Computed values

Crystal	Method	Interface energy per unit area [J/m^2]
ScSe/GaP(100) interface	DFT-r2SCAN	0.12
Ta$_3$Sn/4H-SiC(0001) interface	DFT-r2SCAN	1.54